We ran r2SCAN on Mg6B2N [P-6m2] (spin-orbit: if heavy) and found that its logarithmic average phonon frequency ω_log in r2SCAN, including any spin-orbit correction is 40.9 meV, its clean-limit λL (r2SCAN, SOC-corrected where applicable) is 62 nm, its intrinsic coherence length ξ0 (r²SCAN, SOC-corrected where applicable) is 91 nm, its superconducting gap variation across the Fermi surface (r2SCAN, SOC-corrected where applicable) is 376 % and its electron–phonon coupling constant times mean square phonon energy (r2SCAN, including any spin–orbit correction) is 1456 meV².

We ran r2SCAN on La2YMg2 [R-3m] (spin-orbit: if heavy) and found that its logarithmic average phonon frequency ω_log in r2SCAN, including any spin-orbit correction is 9.5 meV, its clean-limit λL (r2SCAN, SOC-corrected where applicable) is 81 nm, its intrinsic coherence length ξ0 (r²SCAN, SOC-corrected where applicable) is 391 nm and its electron–phonon coupling constant times mean square phonon energy (r2SCAN, including any spin–orbit correction) is 78 meV².

When Mg2BC [R3m] (spin-orbit: if heavy) is calculated with r2SCAN, the logarithmic average phonon frequency ω_log in r2SCAN, including any spin-orbit correction is 39.1 meV, the clean-limit λL (r2SCAN, SOC-corrected where applicable) is 32 nm, the intrinsic coherence length ξ0 (r²SCAN, SOC-corrected where applicable) is 198 nm, the superconducting gap variation across the Fermi surface (r2SCAN, SOC-corrected where applicable) is 84 % and the electron–phonon coupling constant times mean square phonon energy (r2SCAN, including any spin–orbit correction) is 1610 meV².

When Al2Ti6N9H2 [P-3m1] (spin-orbit: if heavy) is calculated with r2SCAN, the logarithmic average phonon frequency ω_log in r2SCAN, including any spin-orbit correction is 30.3 meV, the clean-limit λL (r2SCAN, SOC-corrected where applicable) is 67 nm, the intrinsic coherence length ξ0 (r²SCAN, SOC-corrected where applicable) is 54 nm, the superconducting gap variation across the Fermi surface (r2SCAN, SOC-corrected where applicable) is 26 % and the electron–phonon coupling constant times mean square phonon energy (r2SCAN, including any spin–orbit correction) is 989 meV².